Simulation summary

With optPBE-vdW, we obtain for rhombohedral cadmium zinc aluminum oxide (CdZnAl4O8) (R3m, #160) an electron effective mass of 0.32 electron masses. Calculations on monoclinic InAlSi2O7 (C2, #5) with TASK yield an electron effective mass of 0.54 electron masses.